Calculated properties

Calculations on fcc Rh Σ5 (210)[001] symmetric tilt grain boundary with H segregant (solute coverage 1.24 atoms/nm²) with GGA-PBEsol (remark: the same calculation in r2SCAN missed its lab check) yield a min. E_seg, E(most stable segregation site) − E(most stable site in bulk Rh) of -0.47 eV.